First-principles data

cubic potassium metatantalate, (001) plane strained biaxially by +0.8% by DFT-PBE -> mean electronic relative permittivity 5.386, long-wavelength refractive index (mean over directions) 2.321, birefringence (extraordinary less ordinary index) -0.009; vs observed: unstrained KTaO3 (Pm-3m): electronic permittivity = 4.592; unstrained KTaO3 (cubic perovskite, Pm-3m): refractive index = 2.24 (single crystal, paraelectric phase)
AgI (silver monoiodide) (space group No. 225) by PET-MAD-S 1.6 (machine-learned potential) -> formation energy -0.37 eV/atom; vs observed: AgI (phase not stated): formation enthalpy = -0.3205 eV/atom (298 K)